HSE06 ΔSCF on r2SCAN+rVV10 geometries predicts that a surface Hf atom (bonded to 5 O and N, and to Cl of the adsorbate; 1.2 Å below the adsorbate-free surface's top heavy atom) beside reacted Cl2 (split into Cl (on Hf) and Cl (on N)) on aminated m-HfO2(001) surface with bridging NH2 and bridging OH coverages of 3.8 and 3.8 nm⁻², respectively (coverage 0.95 per nm²) (remark: its lab check passed, but had no case like this; the surface is metastable, as it has a lower form; other products may be lower; less sure for a transition metal in a compound) has a Hf 4f7/2 binding energy shift relative to the substrate peak of 0.18 eV.